Simulation summary

| formula | symmetry | case | theory | remark | result |
|---|---|---|---|---|---|
| SrAg2Pb2 | No. 129 | - | HSE06 hybrid DFT | - | computed band gap 0.0 eV |
| MgZn5S4Te2 | No. 146 | - | HSE06 hybrid DFT | - | computed smallest direct gap 2.445 eV; median energy of the optical transitions 6.723 eV |
| CdMg7S6Se2 | No. 156 | - | r2SCAN meta-GGA | - | volume 24 Å³ per atom |
| Bi4SSeTe4 | No. 160 | +1% uniaxial strain along [11-20] | rev-vdW-DF2 | - | energy relative to the unstrained cell 0.506 meV/atom; uniaxial stress, positive in tension 0.511 GPa |
| AgRu2Al3In | No. 38 | +2.4% biaxial strain in the (001) plane | r2SCAN+SOC | - | density of states within about 0.4 eV of the Fermi level 0.386 states/eV per atom |
| KHgN3O6 | No. 146 | - | DFT (PBEsol) | without LO-TO splitting | top optical phonon 1375 cm⁻¹ |
| NaCuCdS2 | No. 156 | at 4.5 GPa | DSH | - | computed band gap 2.2 eV |
| Cd5ZnS4Te2 | No. 156 | - | DFT-LDA | - | energy of formation -0.5 eV per atom |
| C10H6Cl2N2S2 | No. 2 | at 2 GPa | HSE06+D3(BJ) | - | computed smallest direct gap 3.123 eV; hole mass (harmonic mean over directions) 3.646 m_e |
| KMgBiI6 | No. 149 | +1.5% biaxial strain in the (0001) plane | PET-OMAD-S (machine-learned potential) | - | energy relative to the unstrained cell 1.476 meV/atom; mean in-plane stress, positive in tension 0.397 GPa |
| SrCoF4 | No. 63 | - | PET-OMat-S (machine-learned potential) | - | volume 15 Å³ per atom |
| RuAu2O2F4 | No. 12 | - | r2SCAN meta-GGA | doubtful: it relaxed to a cell whose proportions differ from the given one's by over 8% | mean electron mass 0.96 electron masses |
| CH3Cl3Sn | No. 62 | at 1 GPa | BEEF-vdW | - | computed band gap 3.9 eV |
| A15 Cr3Ge | - | -1.5% biaxial strain in the (111) plane | PET-OMAD-S (machine-learned potential) | - | energy relative to the unstrained cell 7.210 meV/atom; mean in-plane stress, positive in tension -6.861 GPa |
| Li2CuIn | No. 216 | - | MACE-MPA-0 (machine-learned potential) | - | lowest optical phonon at the zone centre (negative if imaginary) 122.8 cm⁻¹ |
| MgScIr4 | No. 216 | +0.5% uniaxial strain along [111] | HSE12s+SOC | - | density of states within about 0.2 eV of the Fermi level 0.706 states/eV per atom |
| chalcopyrite CuAlS2 | - | -2% biaxial strain in the (110) plane | r2SCAN meta-GGA | - | strain normal to the (110) plane 1.669 % |
| CH7N7O4 | No. 7 | - | B3LYP | - | computed band gap 4.1 eV |
| La2MnZnAs2Se2 | No. 115 | - | DFT (PBEsol) | not the ground state | density 6.896 g/cm³; mean distance to the nearest neighbour 2.765 Å; lattice constant a 4.146 Å; lattice constant c 9.891 Å; mean distance from the Se site to its 4 nearest neighbours 2.931 Å |
| Ge2SeTe | - | sheet, +1.5% biaxial strain in its plane | PET-OMAD-S (machine-learned potential) | - | energy relative to the unstrained cell 3.098 meV/atom; mean in-plane stress, positive in tension 0.750 N/m |
| Be4MgTe5 | I-4m2 | on the lattice of Be4CdTe5 | PBEsol0 | - | onset of strong absorption (10 per μm) 4.759 eV; reflectance at 589 nm 18.70 %; refractive index at 589 nm 2.524; extinction coefficient at 589 nm 0.000; refractive index at 193 nm 3.499; extinction coefficient at 193 nm 2.983 |
| Sc2W2BC2 | No. 1 | - | HSE06 hybrid DFT | - | density of states within about 0.4 eV of the Fermi level 0.320 states/eV per atom |
| Sc3Ni2Cu | No. 164 | - | HISS | - | volume 16 Å³ per atom |
| BaCaMg4P4 | No. 67 | - | r2SCAN meta-GGA | - | volume 23 Å³ per atom |
| MgGaF5 | C2/c | - | HSE06 hybrid DFT | - | volume 12 Å³ per atom |
| Cd2Hg4Se3S3 | No. 1 | +2% biaxial strain in the (010) plane, other dimensions held | Stillinger-Weber (force field) | - | energy relative to the unstrained cell 8.718 meV/atom; mean in-plane stress, positive in tension 2.549 GPa |
| C6Cl8O4 | No. 2 | at 3 GPa | rVV10 | doubtful | mean electron mass 5.93 electron masses |
| Pb6S2SeTe3 | No. 47 | - | DFT (PBEsol) | without LO-TO splitting | top optical phonon 177 cm⁻¹ |
| Pr2ZrO2 | No. 139 | - | DFT-LDA | doubtful: the cells may be in different spin or electronic states, so their differences needn't come from the stated change | density of states within about 0.2 eV of the Fermi level 4.321 states/eV per atom |
| LiCoSi2O6 | No. 146 | - | r2SCAN meta-GGA | - | volume 8 Å³ per atom |
| Ca3Ga4Si2 | No. 12 | +2% uniaxial strain along [100] | GAM | - | density of states within about 0.2 eV of the Fermi level 0.318 states/eV per atom |
| HfBi2 | No. 62 | - | DFT (PBEsol) | - | volume 26 Å³ per atom |